TiV2WN2 (Imm2), (010) slab, 4.2 Å thin film by DFT (PBEsol) => N(E) within ~0.2 eV of E_F 0.619 states/eV per atom